Computed values

| compound | system | functional | remark | result |
|---|---|---|---|---|
| bare W(110) | reaction SiH2(NEt2)2 → SiH2(NEt2)* + NEt2* (SiH2(NEt2)2 = bis(diethylamino)silane) at a full inhibitor layer of aniline (bound by aniline → C6H6N* + ½ H2; 2.7 per nm²), 1.48 nm² cell, gas at 10 Pa | transition-state theory on r²SCAN+rVV10 | not checked against measurements; the inhibitors move aside, over an unknown barrier; with estimated vibrations | log10 of the prefactor of the reaction from the adsorbed state in s⁻¹ (250 °C) 12.2; log10 of the rate constant of the reaction from the adsorbed state in s⁻¹ (250 °C) -8.0 |
| amorphous HfO₂ surface bearing 6.7 OH groups per nm² | reaction MoO2Cl2 → MoO2Cl* + Cl* at a full inhibitor layer of 3-hexyne (bound by hexyne + H* → C6H11*; 2.5 per nm²), less one molecule per cell,, 1.19 nm² cell, gas at 10 Pa | transition-state theory on HSE06-D3(BJ)//r²SCAN+rVV10 | not checked against measurements; from a constrained structure, not a true saddle; in the adsorbed product the ligand only bridges to the surface; no saddle was found; one patch of a glass that a learned potential made; the product can fall back, so it assumes a further step that takes 1 s; with estimated vibrations | log10 of the net rate per site in s⁻¹, ignoring competing reactions (250 °C) 2.1; log10 of the net rate per site in s⁻¹, ignoring competing reactions (400 °C) -1.4; log10 of the net rate per site in s⁻¹, ignoring competing reactions (550 °C) -3.6 |
| bare TiN(100) | reaction MoO2Cl2 → MoO2Cl* + Cl* at a full inhibitor layer of methanethiol (bound by MeSH → CH3S* + ½ H2; 6.2 per nm²), 1.78 nm² cell | r²SCAN+rVV10 | not checked against measurements; a product has no bond to the surface, and might desorb; other bonds change too | reaction energy (from the separated reactants to the adsorbed products) -0.84 eV |
| clean (111) surface of copper | H2 adsorbed on a full inhibitor layer of 1,3-dimethylimidazol-2-ylidene (bound by IMe → C5H7N2* + ½ H2; 3.4 per nm²), 1.48 nm² cell, gas at 10 Pa | transition-state theory on rev-vdW-DF2//r²SCAN+rVV10 | r2SCAN+rVV10 missed its lab check on layers' densities and losses | log10 of the equilibrium fractional coverage by the intact molecule, ignoring reactions (250 °C) -7.3 |
| amorphous SiO₂ surface bearing 4.1 OH groups per nm² | reaction Ru(tmm)(CO)3 → Ru(tmm)(CO)2* + CO (Ru(tmm)(CO)3 = tricarbonyl(trimethylenemethane)ruthenium) at a full inhibitor layer of phenylphosphonic acid (bound by PhPO3H2 + OH* → PC6H6O3* + H2O; 3.4 per nm²), less one molecule per cell,, 1.45 nm² cell, gas at 10 Pa | transition-state theory on optB88-vdW//r²SCAN+rVV10 | not checked against measurements; a higher saddle may lie on the way; an upper limit; assumes that the by-product leaves freely; from a constrained structure, not a true saddle; one patch of a glass that a learned potential made; the constraint may raise the top; the final products' energy is unknown; the slab has a lower form; with estimated vibrations | log10 of the net rate per site in s⁻¹, ignoring competing reactions (150 °C) -29.3; log10 of the net rate per site in s⁻¹, ignoring competing reactions (250 °C) -24.0; log10 of the net rate per site in s⁻¹, ignoring competing reactions (350 °C) -20.4 |
| a-Si₃N₄ surface bearing 4.3 NH₂ groups and 4.3 NH groups per nm² | bis(cyclopentadienyl)dihydridomolybdenum adsorbed on a full inhibitor layer of acetic acid (bound by AcOH + NH2* → C2H3O2* + NH3; 4.3 per nm²), 1.16 nm² cell, gas at 10 Pa | transition-state theory on HSE06-D3(BJ)//r²SCAN+rVV10 | not checked against measurements; one patch of a glass that a learned potential made; the slab has a lower form; with estimated vibrations | log10 of the equilibrium fractional coverage by the intact molecule, ignoring reactions (250 °C) -5.2 |
| clean (0001) surface of ruthenium | HfCl4 adsorbed on a full inhibitor layer of octylphosphonic acid (bound by OctPO3H2 → PC8H18O3* + ½ H2; 5.7 per nm²), less one molecule per cell,, 1.57 nm² cell | transition-state theory on r²SCAN+rVV10 | not checked against measurements; the adsorbed precursor has a lower state, perhaps behind a barrier; the reference layer relaxed to a lower form; with estimated vibrations | Arrhenius activation energy of molecular desorption (250 °C) 0.51 eV; log10 of the prefactor of molecular desorption in s⁻¹ (250 °C) 16.5; log10 of the rate constant of molecular desorption in s⁻¹ (150 °C) 10.3; log10 of the rate constant of molecular desorption in s⁻¹ (250 °C) 11.5; log10 of the rate constant of molecular desorption in s⁻¹ (350 °C) 12.3 |